DFT results

| formula | system | method | remark | ¹⁷O C_Q [MHz] |
|---|---|---|---|---|
| amorphous InGaZnO4 of low density (4.75 g/cm³) | O atom (bonded to 3 In; 3.28 Å from the defect) at an O vacancy holding one H (charge +1; as H on metal; the missing O was bonded to 3 In; nearest metals In at 2.2 Å, In at 2.2 Å, In at 3.0 Å, Zn at 3.2 Å and In at 3.7 Å) | HSE06 on r²SCAN geometries | such values missed their lab check; a learned potential made the glass; the sign means little, as η is near 1 | -4.22 |